| compound | system | method | remark | isotropic ¹H hyperfine coupling [MHz] | principal ¹H hyperfine value (smallest in size) [MHz] | principal ¹H hyperfine value (middle in size) [MHz] | principal ¹H hyperfine value (largest in size) [MHz] |
|---|---|---|---|---|---|---|---|
| amorphous ternary oxide containing indium and zinc in a mole ratio of 2 to 1 | H atom (neighbours In at 1.81 Å (which has 4 O), In at 2.02 Å (3 O); nearest O at 2.45 and 2.69 Å) at an O vacancy holding one H (charge 0; as H on metal; the missing O was bonded to 3 In; nearest metals In at 1.7 Å, Zn at 2.4 Å, In at 2.5 Å, Zn at 2.5 Å and Zn at 3.2 Å) | LAK on r2SCAN geometries | not checked against measurements; a learned potential made the glass; the structure isn't a minimum in HSE06; it may ionize in a larger cell; this form is never the stable one in HSE06 | 174 | 173 | 174 | 177 |